{"formula": "gas-phase dissociative ionization e⁻ + AlH(OMe)2 → AlH(OMe) + OCH3⁺ (rearranged) + 2 e⁻", "xc": "PBE0-D3(BJ)//ωB97X-D3(BJ)", "remark": "not checked against measurements", "thermochemical reaction threshold ΔE(0 K) [eV]": 11.98}